Calculated properties

Calculations on CrO2Cl2 + H2O → CrO(OH)2Cl2 (addition, gas phase) with ωB97X-D3(BJ) yield an activation entropy at 298 K and 1 bar relative to the separated reactants on the singlet surface of -151.6 J/(mol K) and a zero-point energy correction to the activation enthalpy from separated reactants (singlet pathway) of -0.6 kJ/mol.

With ωB97X-D3(BJ), we obtain for the gas-phase reaction SiCl(CH3)3 + cyclo[NHSiH2NHSiH2] → Si(CH3)3(NHSiH2NHSiH2Cl) (second reactant: a molecular model of a silazane ring of two Si; surface modeled: silicon nitride) (remark: a structure keeps a stray imaginary mode) an activation entropy at 298 K and 1 bar relative to the separated reactants on the singlet surface of -187.9 J/(mol K) and a zero-point energy correction to the activation enthalpy from separated reactants (singlet pathway) of 10.4 kJ/mol.